Computed values

[DFT (PBEsol)] AuIr2Zr (space group #123), +1% [001] uniaxial strain: atomic volume = 15.9 Å³ per atom
[r²SCAN+rVV10] C16H4F6P2Se2 (space group P-1) (remark: doubtful: the cell isn't fully relaxed): direction-averaged hole mass mh (harmonic mean) = 2.233 m0
[HSE06 hybrid DFT] ordered LiMg0.5Cd0.5As (space group #115): me* = 0.12 m0
[DFT (PBEsol)] VB4 (space group Immm): DOS within ~0.2 eV of EF = 0.311 states/eV per atom, arithmetic mean of the Voigt and Reuss shear moduli = 243.2 GPa, VRH Young's modulus = 560.3 GPa, Poisson's ratio (Hill) = 0.152, aggregate compressional wave velocity VP = 12.09 km/s, aggregate shear-wave velocity VS = 7.745 km/s
[DFT (PBEsol)] Au2CdSe3SiTe (space group #8), pressurized to 0.5 GPa: density = 7.539 g cm⁻³, average nearest-neighbor distance = 2.436 angstrom, ⟨d⟩ from the Au site to its 4 NNs = 2.669 angstrom
[r2SCAN meta-GGA] Cu2Pt3 (space group #166): DOS within ~0.2 eV of EF = 0.758 states/eV per atom
[PBEsol+SOC] Fe2SiZn (space group #123): total magnetic moment per atom = 0.34 μB per atom
[r2SCAN meta-GGA] Mn2Pt3 (space group I4/mmm) (remark: not the ground state): formation enthalpy = -0.58 eV per atom